DFT results

Formula; Symmetry; Theory; Remark; Result
Mg6GaSi2; Immm; DFT (r2SCAN); -; "number of 4s electrons per gallium atom in filled states 1.7; EF-referenced center of mass of the occupied Ga 4s partial DOS -6.13 eV; number of 4p electrons per gallium atom in filled states 3.4; EF-referenced center of mass of the occupied Ga 4p partial DOS -2.58 eV; number of 3p electrons per silicon atom in filled states 3.9; EF-referenced center of mass of the occupied Si 3p partial DOS -3.34 eV"
TiNbMn2; Fm-3m; DFT (r2SCAN); -; "number of 3d electrons per titanium atom in filled states 2.9; EF-referenced center of mass of the occupied Ti 3d partial DOS -1.80 eV; number of 4d electrons per niobium atom in filled states 4.4; EF-referenced center of mass of the occupied Nb 4d partial DOS -2.44 eV; number of 3d electrons per manganese atom in filled states 6.0; EF-referenced center of mass of the occupied Mn 3d partial DOS -1.59 eV"
SrIr2Zn; R-3m; DFT (r2SCAN); -; "average Bader volume of Sr 21.4 Å³; average Bader volume of Ir 26.7 Å³; average Bader volume of Zn 16.4 Å³"
Au4Ga4Sn3; Immm; DFT (r2SCAN); -; "plasma frequency 6.52 eV; Fermi-surface rms average of vF 9.54 ×10⁵ m/s; ρλ 11.6 ×10⁻¹⁶ Ω m²; minimum plasma frequency 5.41 eV; ωp,max 7.55 eV; ρλ product along the best axis 9.01 ×10⁻¹⁶ Ω m²"
Y6Mg5In; Cmmm; DFT (r2SCAN); -; "shear modulus G 29.5 GPa; Young's modulus 73.2 GPa; Poisson's ratio σ 0.24; crystallographic density Dx 3.89 g/cm3; bulk modulus (K) 47.2 GPa; elastic anisotropy index Aᵁ 2.4"
Ti5TaAl2; Pbam; DFT (r2SCAN); -; "shear modulus G 66.1 GPa; Young's modulus 168 GPa; Poisson's ratio σ 0.27; crystallographic density Dx 5.91 g/cm3; bulk modulus (K) 121 GPa; elastic anisotropy index Aᵁ 2.3"
Zr2Ru5InB2; P4/mbm; DFT (r2SCAN); -; "number of 5p electrons per indium atom in filled states 2.2; EF-referenced center of mass of the occupied In 5p partial DOS -3.08 eV; number of 2p electrons per boron atom in filled states 2.4; EF-referenced center of mass of the occupied B 2p partial DOS -3.92 eV"
NaSr2LaS4; P2/m; r2SCAN+rVV10; -; "me* along [101] 0.37 mₑ; me*[010] 0.38 mₑ; me* along [10−1] 3.3 mₑ"
InW3Te3; P63/m; r2SCAN+rVV10; -; "visible light transmittance of a 10 nm film 23 %; bandwidth of hyperbolic dispersion 0.23 eV; average interband contribution to Im(ε) in the 800–2500 nm range 3.0"
Mn2Co2Ir2AlSi; P-4m2; DFT (r2SCAN); -; heat of formation -0.59 eV atom⁻¹
Na5NiO2S; P4/mmm; DFT (r2SCAN); -; crystallographic density Dx 2.39 g/cm3
TaV3Mn4; Pmmm; DFT (r2SCAN); may be wrong, to judge by measurements; "Curie point Tc 2400 K; magnetic transition temperature from mean-field theory (MFT) 3380 K; θCW -5890 K; spin-wave bandwidth 958 meV"
perovskite LaLuO3; -; DFT (r2SCAN); -; "number of 5d electrons per lanthanum atom in filled states 1.2; occupied La 5d band center relative to the valence band maximum -2.29 eV; number of 4f electrons per lanthanum atom in filled states 0.2; occupied La 4f band center relative to the valence band maximum -1.45 eV; number of 5d electrons per lutetium atom in filled states 1.2; occupied Lu 5d band center relative to the valence band maximum -2.39 eV"
Hf2Zr4C3S3; C2/c; DFT (r2SCAN); -; "Vzz at the Hf nucleus 3.43 ×10²¹ V/m²; η of the EFG at Hf 0.19; magnitude of the Hf quadrupole coupling constant 279 MHz; highest zero-field quadrupole resonance frequency of the Hf nuclei 59.7 MHz"
KBeAlH6; P312; DFT (r2SCAN); -; "E_above_hull 64 meV atom⁻¹; E_coh 2.62 eV atom⁻¹; crystallographic density Dx 1.41 g/cm3"
V4AuGeN2; P-6m2; DFT (r2SCAN); -; "local magnetic moment on Au 0.09 Bohr magnetons; local magnetic moment on Ge 0.05 Bohr magnetons"